{"compound": "LaPtInSi2", "space_group": "Pmm2", "system": "Ge substituting for Si (site 3 of 4), 12.5% Ge", "method": "DFT (PBE)", "electronic DOS in a window of about ±0.4 eV centered on the Fermi energy [states/eV per atom]": 0.355}
{"compound": "Zr3SiO8", "space_group": "Cmmm", "system": "neutral Zr monovacancy (V_Zr) (site 1 of 2), calculated in a cell of 24 atoms", "method": "r2SCAN meta-GGA", "mean outward NN displacement Δr around the defect [angstrom]": 0.135, "maximum host-atom displacement [angstrom]": 0.237}
{"compound": "HfTiBN", "space_group": "R3m", "method": "rSCAN", "remark": "doubtful: it includes the strain energy of another functional's geometry", "E_form [eV/atom]": -1.31}
{"compound": "Ta2MoCo9", "space_group": "R-3m", "system": "(0001) slab, 18.4 Å thick film", "method": "r2SCAN meta-GGA", "electronic DOS in a window of about ±0.2 eV centered on the Fermi energy [states/eV per atom]": 0.946}
{"compound": "Co", "system": "thin film exposing the (0001) face, about 12 Å thick, with iridium in place of the outermost cobalt", "method": "DFT (PBE)", "avg. NN distance r_NN [angstrom]": 2.472, "thickness d from the bottommost to the topmost atom [angstrom]": 10.35, "d_NN between a substituted site and the rest of the film [angstrom]": 2.603}
{"compound": "CdSnSb2", "space_group": "P3m1", "system": "(11-20) surface, 4.6 Å film", "method": "DFT (PBEsol)", "electron affinity [eV]": 4.11}
{"compound": "YSc4N5", "space_group": "C2/m", "system": "neutral Sc vacancy (site 1 of 2), 30-atom cell", "method": "BLYP", "remark": "doubtful: the moment doesn't fit the electron count, so bands are partly filled on this k-mesh", "total magnetic moment per cell [μ_B]": 1.633, "largest atomic spin magnetic moment [μ_B]": 0.286}
{"compound": "BaCa2S3", "space_group": "P-3m1", "system": "(11-20) surface, 4.1 Å film", "method": "DFT (PBEsol)", "avg. NN distance r_NN [angstrom]": 2.693, "film thickness t from the outermost nuclear positions [angstrom]": 2.333, "shortest interatomic distance [angstrom]": 2.646}